Calculated properties

r2SCAN+rVV10 run on Sn3Bi2Te2S4 in R-3m finished: calculated bandgap = 0.09 eV
r2SCAN+rVV10 run on 2,5-dithiobiurea (111) surface in C2/c finished: surface energy per unit area = 0.22 J m⁻²
r2SCAN run on Li2TeO4 in P4122 finished: bulk modulus K = 75 GPa
r2SCAN+rVV10 run on GaSiSe in R-3m finished: surface selenium vacancy formation energy = 3.51 eV
r2SCAN run on Na8ZrO6 in R-3 finished: shear modulus of elasticity = 36 GPa, Young's modulus of elasticity = 93 GPa
r2SCAN+rVV10 run on BiCs2Sb2 in Fmmm finished: atomic volume = 47.5 Å³ per atom
the study of adsorption in BEEF-vdW (on RPBE's structures) run on Ga2Ta (311) surface in Cmmm, slab: large finished: standard deviation of the hydrogen adsorption energy over the BEEF-vdW ensemble = 0.06 eV
RPBE run on GaPd2La (101) surface in Pnma finished: DFT-RPBE adsorption energy E_ads of O = -1.02 eV
DD-r2SCANH with spin-orbit coupling run on ZnCu2SiTe2S2 in C2 finished: calculated bandgap = 1.71 eV
the study of a defect (r2SCAN, against HSE06's band edges) run on AlCdCuS3 in Cm, P replacing S finished: defect formation energy E_f (E_F at midgap, most favorable chemical potentials) = 0.93 eV
the study of adsorption in HSE06+D4 (starting from r2SCAN's structures) run on iridium (111) surface finished: ΔE_ads(CO) at the HSE06-D4 level = -2.62 eV
a fit to the RPA's screening (on r2SCAN's bands) run on HgAg2GeSe2S2 in C2 finished: screening wavenumber = 1.23 Å⁻¹
r2SCAN run on Ca2Cd2P3 in C2/m, elements: metals finished: formation energy E_f of the most favorable swap defect between two different elements = 1.61 eV
r2SCAN, against HSE06's band edges run on ordered Hf0.5Ti0.5O2 in P-1, O self-interstitial finished: depth of the donor charge transition level from the CBM = 3.66 eV, acceptor energy level E_A measured from the top of the valence band = 2.17 eV, ionisation energy of the defect's deepest level with respect to the closer band edge = 2.17 eV
r2SCAN run on CoTmSi3 in Cmmm finished: shear modulus of elasticity = 83 GPa, Young's modulus of elasticity = 207 GPa
r2SCAN+rVV10 run on Ta3AsTe3 (12-31) surface in P6_3/m finished: surface energy per unit area = 0.91 J m⁻²